rhombohedral potassium iodate | DFT (r2SCAN) | electronic dielectric constant 3.41 | ionic contribution to the dielectric constant 5.91 | RI 1.85 | n_max − n_min 0.137 | sub-bandgap reflectance 0.089 | electronic contribution to the polarizability 9.51 Å³ per formula unit; vs measured: KIO3 (monoclinic): refractive index = 1.832 (single crystal, at 589 nm, greatest principal value)